## triclinic Ta$_6$S (space group P$\bar{1}$, #2), r2SCAN-relaxed structure, a < c < b
r²SCAN + SOC results
mean Fermi velocity v$_F$: 2.13 ×10⁵ m/s

## CsC8 (space group P6/mmm), r2SCAN structure
r²SCAN results
mean Fermi velocity v$_F$: 6.86 ×10⁵ m/s

## orthorhombic AlAuY (space group Pnma, #62), r2SCAN-optimized geometry with lattice parameters b < a < c
HSE06 results
mean Fermi velocity v$_F$: 5.66 ×10⁵ m/s

## hexagonal CuZr$_5$Sb$_3$ (space group P6$_3$/mcm, #193), cell and coordinates from the r²SCAN meta-GGA
r²SCAN + SOC results
mean Fermi velocity v$_F$: 3.95 ×10⁵ m/s

## hexagonal Sn$_3$ZnZr$_5$ (space group P6$_3$/mcm, #193), cell and coordinates from the r²SCAN meta-GGA
HSE06 results
mean Fermi velocity v$_F$: 3.85 ×10⁵ m/s

## tetragonal Ir$_3$Si (space group I4/mcm, #140), cell and coordinates from the r²SCAN meta-GGA
HSE06 results
mean Fermi velocity v$_F$: 3.78 ×10⁵ m/s

## orthorhombic NiPt$_2$Ge (space group Fmmm, #69), r2SCAN-relaxed structure, a < b < c
HSE06 results
mean Fermi velocity v$_F$: 4.00 ×10⁵ m/s

## L10 HgPt, cell and coordinates from the r²SCAN meta-GGA
r²SCAN + SOC results
mean Fermi velocity v$_F$: 11.3 ×10⁵ m/s

## BaMg2Pb2 (space group P4/nmm), r2SCAN structure
LAK results
mean Fermi velocity v$_F$: 11.3 ×10⁵ m/s

## La3TlC (space group Pm-3m), r2SCAN structure
LAK results
mean Fermi velocity v$_F$: 3.15 ×10⁵ m/s

## orthorhombic V$_3$GeN (space group Cmcm, #63), r2SCAN-relaxed structure, a < c < b
HSE06 results
remark: a lower, magnetic state may exist
mean Fermi velocity v$_F$: 3.98 ×10⁵ m/s

## rubidium-intercalated graphite (RbC$_8$), r2SCAN-relaxed structure, a < b < c
PBEsol results
mean Fermi velocity v$_F$: 6.64 ×10⁵ m/s

## ZrAl3-type Pd3Tl (space group I4/mmm), r2SCAN structure
HSE06 results
mean Fermi velocity v$_F$: 7.35 ×10⁵ m/s

## TiAs (space group P63/mmc), r2SCAN structure
HSE06 results
mean Fermi velocity v$_F$: 4.07 ×10⁵ m/s

## triclinic HgCs (space group P$\bar{1}$, #2), r2SCAN-relaxed structure, a < b < c
PBEsol results
mean Fermi velocity v$_F$: 3.42 ×10⁵ m/s

## Sc3SnC (space group Pm-3m), r2SCAN structure
PBEsol results
mean Fermi velocity v$_F$: 3.47 ×10⁵ m/s

## tetragonal NiLaBN (space group P4/nmm, #129), cell and coordinates from the r²SCAN meta-GGA
PBEsol results
mean Fermi velocity v$_F$: 5.20 ×10⁵ m/s

## LuNi4P2 (space group P42/mnm), r2SCAN structure
HSE06 results
mean Fermi velocity v$_F$: 3.75 ×10⁵ m/s

## WC-type zirconium monotelluride, cell and coordinates from the r²SCAN meta-GGA
HSE06 results
remark: its Fermi surface is small, so slight doping could change this greatly
mean Fermi velocity v$_F$: 4.11 ×10⁵ m/s

## cubic Laves phase Ni$_2$Zr, cell and coordinates from the r²SCAN meta-GGA
r²SCAN + SOC results
remark: the lattice has imaginary phonons at 295 K in one or more functionals
mean Fermi velocity v$_F$: 2.64 ×10⁵ m/s

## hexagonal rhodium monotelluride (RhTe) (space group P6$_3$/mmc, #194), cell and coordinates from the r²SCAN meta-GGA
r²SCAN results
mean Fermi velocity v$_F$: 6.90 ×10⁵ m/s

## hexagonal ZnLi$_2$Ge (space group P6$_3$/mmc, #194), cell and coordinates from the r²SCAN meta-GGA
r²SCAN results
mean Fermi velocity v$_F$: 7.54 ×10⁵ m/s

## tetragonal Cd$_2$Au$_4$Ca (space group I4/mmm, #139), cell and coordinates from the r²SCAN meta-GGA
HSE06 results
mean Fermi velocity v$_F$: 10.9 ×10⁵ m/s

## tetragonal BiLa$_2$N (space group P4/nmm, #129), cell and coordinates from the r²SCAN meta-GGA
r²SCAN results
remark: without dispersion, so weakly bound layers or chains may lie too far apart; its Fermi surface is small, so slight doping could change this greatly; it has a gap, or nearly one, in some functional, so may be no metal
mean Fermi velocity v$_F$: 2.58 ×10⁵ m/s

## orthorhombic Pt$_3$Nb (space group Pmmn, #59), r2SCAN-relaxed structure, a < c < b
r²SCAN + SOC results
mean Fermi velocity v$_F$: 3.82 ×10⁵ m/s

## Ni2In3 (space group P-3m1), r2SCAN structure
r²SCAN results
mean Fermi velocity v$_F$: 7.98 ×10⁵ m/s

## hexagonal Rh$_6$SrAs$_4$ (space group P$\bar{6}$m2, #187), cell and coordinates from the r²SCAN meta-GGA
PBEsol results
mean Fermi velocity v$_F$: 3.46 ×10⁵ m/s

## orthorhombic Au$_7$Rb$_3$ (space group Cmmm, #65), r2SCAN-relaxed structure, a < c < b
r²SCAN results
mean Fermi velocity v$_F$: 8.17 ×10⁵ m/s

## orthorhombic NiNbTe$_5$ (space group Cmcm, #63), r2SCAN-relaxed structure, a < b < c
HSE06 results
remark: without dispersion, so weakly bound layers or chains may lie too far apart
mean Fermi velocity v$_F$: 7.79 ×10⁵ m/s

## orthorhombic Ca$_2$LiSi$_3$ (space group Pnnm, #58), DFT-r2SCAN optimised structure, c$_0$ < a$_0$ < b$_0$
HSE06 results
mean Fermi velocity v$_F$: 6.61 ×10⁵ m/s

## orthorhombic NiTiAs (space group Pnma, #62), r2SCAN-optimized geometry with lattice parameters b < a < c
r²SCAN results
mean Fermi velocity v$_F$: 2.00 ×10⁵ m/s

## PtGe2 (space group Pnnm), r2SCAN structure, axes c < a < b
PBEsol results
mean Fermi velocity v$_F$: 6.51 ×10⁵ m/s